Simulation summary

Task: estimate the r2SCAN result for V₅Pd (C2/m, monoclinic).
Answer: shortest distance between two atoms 2.503 Å

Task: estimate the PBEsol result for Ga3Al2Sb5 (C2).
Answer: shortest distance between two atoms 2.647 Å

Q: What does r2SCAN give for CaAgGa₄ (C2/m, monoclinic)?
A: The shortest distance between two atoms is 2.550 Å.

Q: What does HSE06 give for the (100) surface of LiAuS2 (C2/m) (10.1 Å film) (remark: doubtful: two programs disagree under PBEsol)?
A: The shortest distance between two atoms is 2.350 Å.

Task: estimate the r2SCAN result for the (11-20) surface of HfTi2MoN4 (P-3m1) (5.9 Å film) (remark: doubtful: the cells may differ in a second way, such as a distortion that only some of them made, so their differences needn't come from the stated change).
Answer: shortest distance between two atoms 1.883 Å

Task: estimate the HSE06 result for GaI2 (C2).
Answer: shortest distance between two atoms 2.558 Å

Task: estimate the HSE06 result for Ga₂Al₃P₅ (C2, monoclinic).
Answer: shortest distance between two atoms 2.366 Å

Q: What does r2SCAN give for Zr₃Ti₂TaN₆ (C2/m, monoclinic)?
A: The shortest distance between two atoms is 2.164 Å.

Task: estimate the r2SCAN result for Ta3Nb8 (C2/m).
Answer: shortest distance between two atoms 2.830 Å

Q: What does HSE06 give for Cu₂HfSSe₂ (C2/m, monoclinic)?
A: The shortest distance between two atoms is 2.363 Å.

Q: What does HSE06 give for Mg3Hf2TiN6 (C2/m)?
A: The shortest distance between two atoms is 2.098 Å.

Task: estimate the r2SCAN result for Ba₄PtP (C2/c, monoclinic).
Answer: shortest distance between two atoms 3.102 Å